Simulation summary

* monoclinic HfO₂ (1̄11) surface after fluorination (18.3 × 10¹⁴ F atoms/cm²), surface Hf atom (bonded to 4 F and 4 O; 2.2 Å below the adsorbate-free surface's top heavy atom; one of 2 alike) beside intact adsorbed CoCp(CO)2, coverage 0.76 per nm²: r2SCAN on r2SCAN+rVV10 geometries (remark: the surface is metastable, as it has a lower form; a bond of the surface opens) Bader effective charge of hafnium in the ground state 2.73 e
* (0001) surface of ruthenium with every fcc hollow occupied by one hydrogen atom, Hf atom (in a molecule with no bond to the surface; bonded to 3 N and 5 C) of intact adsorbed HfCp(NMe2)3, coverage 0.99 per nm²: r2SCAN on r2SCAN+rVV10 geometries (remark: at best metastable, as a reacted form is lower) Bader effective charge of hafnium in the ground state 2.28 e
* Ta₄N₅ (space group I4/m), Ta-site Hf: DFT (r2SCAN) Bader charge on Hf 2.24 e, local magnetic moment on Hf 0 μ_B, Ω_rel 2.7 Å3, minimum Hf-N distance 2.13 Å
* α-Al₂O₃(11̄02) after fluorination, carrying 8.2 terminal and 8.2 bridging F atoms per nm², Hf atom (in Cl3Hf; bonded to 3 Cl, and to 2 F of the surface) of reacted HfCl4 (split into Cl3Hf (on F) and Cl (on Al)), coverage 0.82 per nm²: r2SCAN on r2SCAN+rVV10 geometries (remark: the surface is metastable, as it has a lower form; other products may be lower) Bader effective charge of hafnium in the ground state 2.44 e, Bader charge on Hf in the core-hole state, including the charge of the hole 2.50 e, gain in QTAIM electron population of the adsorbate due to the core hole (exaggerates the charge transfer) 0.15
* In₂O₃(111) (bixbyite, clean surface), Hf atom (bonded to 3 N and 5 C, and to O of the surface) of intact adsorbed HfCp(NMe2)3, coverage 0.56 per nm²: r2SCAN on r2SCAN+rVV10 geometries (remark: at best metastable, as a reacted form is lower) Bader effective charge of hafnium in the ground state 2.35 e, Bader charge on Hf in the core-hole state, including the charge of the hole 2.29 e, gain in QTAIM electron population of the adsorbate due to the core hole (exaggerates the charge transfer) 0.26
* HfSiO₄ (space group I4₁/amd), Hf-site La complexed with Si-site B, charge 0: DFT (r2SCAN) Bader partial charge q on one hafnium atom lying 5.1 Å from the defect center 2.71 e